DFT results

HSE06 gives interstitial H near the interface of amorphous SiO2 on amorphous InGaZnO4 (0.3 Å into the amorphous SiO2 from interface 2, bonded to 1 O at charge +1, bonded to 1 In + 1 Zn at charge -1) (remark: one site in one model; one charge is only metastable; its depth differs with its charge; this method missed its lab check) a Fermi level above the amorphous InGaZnO₄ VBM at which charge states +1 and -1 have equal formation energy of 3.40 eV, a thermodynamic transition level (+1/-1), energy below the conduction band minimum of amorphous InGaZnO₄ of -0.78 eV, a Fermi level above the amorphous SiO₂ VBM at which charge states +1 and -1 have equal formation energy of 4.55 eV and a thermodynamic transition level (+1/-1), energy below the conduction band minimum of amorphous SiO₂ of 2.93 eV.
TASK gives near-interfacial V_O defect with one N atom added, a-Al₂O₃ on a-InGaZnO₄ (distance from interface 2 into the amorphous InGaZnO₄: 2.5 Å) (remark: one site in one model; includes a wider rearrangement of the stack; the same calculation in HSE06 missed its lab check) a Fermi level above the amorphous InGaZnO₄ VBM at which charge states +2 and -1 have equal formation energy of 1.02 eV.
r2SCAN predicts that O-vacancy defect near the interface of an amorphous HfO₂ film on amorphous InGaZnO₄ (distance from interface 1 into the amorphous InGaZnO₄: 6.3 Å) (remark: one site in one model; a metastable level in HSE06; the glass itself may hold the carrier; includes a wider rearrangement of the stack; the same calculation in HSE06 missed its lab check) has a Fermi level above the amorphous InGaZnO₄ VBM at which charge states +1 and 0 have equal formation energy of 0.84 eV.